First-principles data

Formula  Symmetry  Functional  Remark  net magnetic moment μ [Bohr magnetons per atom]
Co₂Ge₃  C2/c  DFT-r2SCAN  the magnetic order is undecided  0.03
Ag₃La₂₀NaS₃₂  I4̄  r2SCANh  -  0.00
chalcopyrite As₂BeSn  -  r2SCAN+rVV10  -  0.00
Cu₃Ir  R3̄m  DFT-r2SCAN  -  0.00
CF₂Nb₂  P3̄m1  DFT-r2SCAN  -  0.00
CsHf₄S₈  R3̄m  r2SCAN+rVV10  -  0.00
BaC₄O₄  I4/mcm  DFT-HSE06  -  0.00
Ca₃In₂O₆  Pmc2₁  HSEsol  -  0.00